## NiGeS (Pca2_1)
r²SCAN results
shear modulus: 86 GPa
Young's modulus: 210 GPa

## SmOF (R-3m)
r²SCAN results
shear modulus: 66 GPa
Young's modulus: 172 GPa

## Ca4SbBr5 (C2/m)
r2SCAN+rVV10 results
shear modulus: 13 GPa
Young's modulus: 34 GPa

## Zn5Dy (P6/mmm)
r²SCAN results
shear modulus: 57 GPa
Young's modulus: 142 GPa

## Rb4BaF5 (I4/m)
r²SCAN results
shear modulus: 6 GPa
Young's modulus: 16 GPa

## V2Tl2Rb2O7 (P-3m1)
r2SCAN+U results
shear modulus: 19 GPa
Young's modulus: 47 GPa

## CaAlO(BO3) (Ccc2)
r²SCAN results
shear modulus: 30 GPa
Young's modulus: 81 GPa

## HgCuAgGeS4 (I-4)
r2SCAN+rVV10 results
shear modulus: 20 GPa
Young's modulus: 56 GPa

## ZrAl3-type Pd3Mn
r²SCAN results
shear modulus: 55 GPa
Young's modulus: 149 GPa

## Tb3As2S (C2/m)
r2SCAN+rVV10 results
shear modulus: 61 GPa
Young's modulus: 150 GPa

## Ag3Mg4 (I4/mmm)
r²SCAN results
shear modulus: 31 GPa
Young's modulus: 80 GPa

## TiMnMgS4 (Imma)
r²SCAN results
shear modulus: 24 GPa
Young's modulus: 66 GPa